DFT results

We ran LDA on cubic gallium phosphide (Fm-3m) (using the InP cell parameters) and found that its average DOS within approximately ±0.2 eV of the Fermi level is 0.654 states/eV per atom and its Fermi velocity averaged over the Fermi surface is 7.631 10⁵ m/s.

We ran PBEsol on rhombohedral Cu<sub>6</sub>Te<sub>3</sub>Se (R3) and found that its average DOS within approximately ±0.2 eV of the Fermi level is 0.719 states/eV per atom.